tetragonal Nb3Mo2 intermetallic (I4/mmm) | r2SCAN meta-GGA | volumetric mass density: 9.233 g/cm^3 | average nearest-neighbor distance: 2.772 Å | a-axis length: 3.232 Å | unit cell dimension c: 16.20 Å | mean Nb-site bond distance (CN = 14): 2.992 Å
VW (Fd-3m) | r2SCAN meta-GGA | volumetric mass density: 13.33 g/cm^3 | average nearest-neighbor distance: 2.668 Å | a-axis length: 6.162 Å | mean V-site bond distance (CN = 8): 2.668 Å
orthorhombic BeZn2SSe2 (Imm2) | r2SCAN meta-GGA | volumetric mass density: 4.618 g/cm^3 | average nearest-neighbor distance: 2.306 Å | a-axis length: 3.798 Å | unit cell dimension b: 3.817 Å | unit cell dimension c: 16.36 Å | mean Be-site bond distance (CN = 4): 2.231 Å
CaZnOTe (P63mc) | HSE06 hybrid DFT | volumetric mass density: 4.785 g/cm^3 | average nearest-neighbor distance: 2.201 Å | a-axis length: 4.039 Å | unit cell dimension c: 12.23 Å | mean Te-site bond distance (CN = 3): 2.614 Å
tetragonal lanthanum titanium tin carbide LaTi2SnC (P4/mmm) | r2SCAN meta-GGA | volumetric mass density: 5.979 g/cm^3 | average nearest-neighbor distance: 2.476 Å | a-axis length: 4.447 Å | unit cell dimension c: 5.131 Å | mean Sn-site bond distance (CN = 12): 3.312 Å
rhombohedral lead cadmium telluride Pb4CdTe5 (R-3m) | DFT (PBEsol) | volumetric mass density: 8.188 g/cm^3 | average nearest-neighbor distance: 3.157 Å | a-axis length: 4.496 Å | unit cell dimension c: 54.88 Å | mean Te-site bond distance (CN = 6): 3.177 Å
YZrNi4Ga2 (P-6m2) | r2SCAN meta-GGA | volumetric mass density: 7.546 g/cm^3 | average nearest-neighbor distance: 2.511 Å | a-axis length: 4.084 Å | unit cell dimension c: 8.443 Å | mean Y-site bond distance (CN = 8): 2.866 Å
monoclinic barium titanium niobium oxide BaTiNb2O8 (C2/m) | HSE06 hybrid DFT | volumetric mass density: 4.084 g/cm^3 | average nearest-neighbor distance: 1.910 Å | a-axis length: 9.169 Å | unit cell dimension b: 5.846 Å | unit cell dimension c: 7.571 Å | interaxial angle β in the conventional cell: 91.10 deg
trigonal HgCdSTe (P3m1) | r2SCAN meta-GGA | volumetric mass density: 6.474 g/cm^3 | average nearest-neighbor distance: 2.636 Å | a-axis length: 4.400 Å | unit cell dimension c: 7.232 Å | mean Hg-site bond distance (CN = 4): 2.732 Å
hexagonal aluminium monosulfide (AlS) (P6_3/mmc) | HSE06+D3 | volumetric mass density: 2.223 g/cm^3 | average nearest-neighbor distance: 2.301 Å | a-axis length: 3.547 Å | unit cell dimension c: 16.19 Å | mean Al-site bond distance (CN = 4): 2.372 Å
BaO2 (Immm) | HSE06 hybrid DFT | volumetric mass density: 5.127 g/cm^3 | average nearest-neighbor distance: 1.884 Å | a-axis length: 4.455 Å | unit cell dimension b: 4.706 Å | unit cell dimension c: 5.232 Å | mean Ba-site bond distance (CN = 8): 2.735 Å; vs experiment: BaO2 (tetragonal, I4/mmm): density = 5.43 g/cm³
trigonal Hf3VC2Si2 (P3m1) | r2SCAN meta-GGA | volumetric mass density: 9.590 g/cm^3 | average nearest-neighbor distance: 2.329 Å | a-axis length: 3.208 Å | unit cell dimension c: 12.95 Å | mean V-site bond distance (CN = 3): 2.122 Å
orthorhombic lithium silver indium chloride LiAgInCl3 (Imm2) | r2SCAN meta-GGA | volumetric mass density: 3.858 g/cm^3 | average nearest-neighbor distance: 2.598 Å | average distance between Li and its 5 nearest neighbours: 2.519 Å | average distance between Ag and its 5 nearest neighbours: 2.683 Å
hexagonal Ca3NBi (P6_3/mmc) | HSE06 hybrid DFT | volumetric mass density: 4.544 g/cm^3 | average nearest-neighbor distance: 2.574 Å | a-axis length: 6.946 Å | unit cell dimension c: 6.004 Å | mean Bi-site bond distance (CN = 12): 3.602 Å
orthorhombic tantalum gallium boride Ta3Ga2B2 (Immm) | r2SCAN meta-GGA | volumetric mass density: 12.73 g/cm^3 | average nearest-neighbor distance: 2.210 Å | a-axis length: 3.468 Å | unit cell dimension b: 3.542 Å | unit cell dimension c: 14.96 Å | average distance between B and its 2 nearest neighbours: 1.923 Å
KH2SI (Pmma) | r2SCAN meta-GGA | volumetric mass density: 2.171 g/cm^3 | average nearest-neighbor distance: 2.042 Å | a-axis length: 9.400 Å | unit cell dimension b: 4.951 Å | unit cell dimension c: 6.577 Å | mean K-site bond distance (CN = 10): 3.739 Å
hexagonal scandium palladium zinc silicide Sc3Pd2Zn3Si (P-62m) | DFT (PBEsol) | volumetric mass density: 6.367 g/cm^3 | average nearest-neighbor distance: 2.631 Å | a-axis length: 7.068 Å | unit cell dimension c: 3.448 Å | mean Zn-site bond distance (CN = 4): 2.586 Å
rhombohedral Cd3Mg2STe4 (R3m) | r2SCAN meta-GGA | volumetric mass density: 4.750 g/cm^3 | average nearest-neighbor distance: 2.711 Å | a-axis length: 4.517 Å | mean Mg-site bond distance (CN = 4): 2.737 Å
V2Se (P4/nmm) | r2SCAN+D3(BJ) | volumetric mass density: 6.476 g/cm^3 | average nearest-neighbor distance: 2.533 Å | a-axis length: 3.127 Å | unit cell dimension c: 9.484 Å | mean Se-site bond distance (CN = 9): 2.792 Å
orthorhombic ordered Sn0.25Si0.75O2 (Cmmm) | r2SCAN meta-GGA | volumetric mass density: 5.206 g/cm^3 | average nearest-neighbor distance: 1.803 Å | a-axis length: 6.021 Å | unit cell dimension b: 6.210 Å | unit cell dimension c: 5.647 Å | mean Sn-site bond distance (CN = 6): 2.000 Å
tetragonal EuZn3In intermetallic (I4mm) | DFT (PBEsol) | volumetric mass density: 7.543 g/cm^3 | average nearest-neighbor distance: 2.682 Å | a-axis length: 4.307 Å | unit cell dimension c: 10.99 Å | mean Eu-site bond distance (CN = 18): 3.491 Å
LuInTe2 (R3m) | r2SCAN meta-GGA | volumetric mass density: 6.793 g/cm^3 | average nearest-neighbor distance: 3.136 Å | a-axis length: 4.316 Å | unit cell dimension c: 24.77 Å | mean Te-site bond distance (CN = 3): 3.038 Å
Si13C (I-4m2) | r2SCAN meta-GGA | volumetric mass density: 2.409 g/cm^3 | average nearest-neighbor distance: 2.280 Å | a-axis length: 3.740 Å | unit cell dimension c: 37.18 Å | mean Si-site bond distance (CN = 4): 2.311 Å
Zn2SnSiSbP3 (P1) | HSE06 hybrid DFT | volumetric mass density: 4.478 g/cm^3 | average nearest-neighbor distance: 2.367 Å | a-axis length: 5.687 Å | unit cell dimension b: 5.716 Å | unit cell dimension c: 6.873 Å | average distance between P and its 4 nearest neighbours: 2.410 Å
Ta2Zr4C3 (P3m1) | r2SCAN meta-GGA | volumetric mass density: 8.812 g/cm^3 | average nearest-neighbor distance: 2.254 Å | a-axis length: 3.240 Å | unit cell dimension c: 15.81 Å | mean Zr-site bond distance (CN = 3): 2.302 Å
cubic magnesium zirconium oxide MgZr3O (Pm-3m) | r2SCAN meta-GGA | volumetric mass density: 5.697 g/cm^3 | average nearest-neighbor distance: 2.440 Å | a-axis length: 4.506 Å | mean O-site bond distance (CN = 6): 2.253 Å
rhombohedral calcium aluminum titanium oxide CaAl2TiO6 (R3) | r2SCAN meta-GGA | volumetric mass density: 4.015 g/cm^3 | average nearest-neighbor distance: 1.920 Å | a-axis length: 5.066 Å | unit cell dimension c: 13.28 Å | mean Al-site bond distance (CN = 6): 1.921 Å
rhombohedral MgBe3S2Te2 (R3m) | r2SCAN meta-GGA | volumetric mass density: 3.722 g/cm^3 | average nearest-neighbor distance: 2.259 Å | a-axis length: 3.843 Å | unit cell dimension c: 38.79 Å | mean Be-site bond distance (CN = 4): 2.300 Å
monoclinic magnesium mercury sulfide Mg2HgS3 (Cc) | HSE06 hybrid DFT | volumetric mass density: 4.037 g/cm^3 | average nearest-neighbor distance: 2.467 Å | a-axis length: 7.029 Å | unit cell dimension b: 12.17 Å | unit cell dimension c: 7.051 Å | interaxial angle β in the conventional cell: 109.6 deg
trigonal cadmium mercury zinc selenide CdHgZn6Se8 (P3m1) | r2SCAN meta-GGA | volumetric mass density: 5.724 g/cm^3 | average nearest-neighbor distance: 2.485 Å | a-axis length: 4.074 Å | unit cell dimension c: 26.99 Å | mean Se-site bond distance (CN = 4): 2.510 Å
cubic ZrRuNiGa intermetallic (F-43m) | r2SCAN meta-GGA | volumetric mass density: 9.014 g/cm^3 | average nearest-neighbor distance: 2.677 Å | a-axis length: 6.183 Å | mean Ga-site bond distance (CN = 8): 2.677 Å
Ba3SrAsSe2I (Pm) | HSE06 hybrid DFT | volumetric mass density: 4.768 g/cm^3 | average nearest-neighbor distance: 3.242 Å | a-axis length: 8.135 Å | unit cell dimension b: 4.724 Å | unit cell dimension c: 8.225 Å | interaxial angle β in the conventional cell: 108.7 deg